Simulation summary

Crystal	Case	Method	Remark	Result
a shorted capacitor of polar (Pca21) Hf0.5Zr0.5O2 (001) between N-ended TiN(111) electrodes	8 cation planes thick, ordered alloy, rock-salt TiN strained to fit the film, abrupt single-domain model, polarization counted from cubic fluorite, with 1 O removed for each outermost cation at its top interface, polarized away from the top interface	PBEsol on r²SCAN+rVV10 geometries	not checked against measurements; an electrode reconstructed in the reference capacitor	shift in the top-electrode electron injection barrier, referenced to the stoichiometric interface -0.39 eV
a shorted capacitor of tetragonal (P4mm) BaTiO3 (001) between Pt(001) electrodes	17 cation planes thick, ending in TiO2, fcc Pt strained to fit the film, abrupt single-domain model, with Nb in place of all the outermost cations at its top interface, polarized toward the top interface, reached by spontaneous reversal from the opposite polarity	TASK on r²SCAN+rVV10 geometries	not checked against measurements; carriers spilled into the film in r2SCAN+rVV10, so barriers and fields reflect a pinned band edge, not the interface in the reference capacitor	shift of the top interface's electron barrier from the stoichiometric interface's (with the stoichiometric capacitor polarized the opposite way) 0.44 eV
short-circuited Ru(0001)/Pca2_1-Hf0.5Zr0.5O2(111)/Ru(0001) heterostructure	6 cation planes thick, ordered alloy, hcp Ru strained to fit the film, abrupt single-domain model, polarization counted from cubic fluorite, with Sn in place of all the outermost cations at its top interface, polarized away from the top interface	PBEsol on r²SCAN+rVV10 geometries	not checked against measurements; the film became distorted at an interface	shift in the top-electrode electron injection barrier, referenced to the stoichiometric interface 0.63 eV
short-circuited Ru(0001)/Pca2_1-ZrO2(111)/Ru(0001) heterostructure	6 cation planes thick, hcp Ru strained to fit the film, abrupt single-domain model, polarization counted from cubic fluorite, with 1 O removed for each outermost cation at its top interface, polarized away from the top interface	LDA on r²SCAN+rVV10 geometries	not checked against measurements	shift in the top-electrode electron injection barrier, referenced to the stoichiometric interface -0.20 eV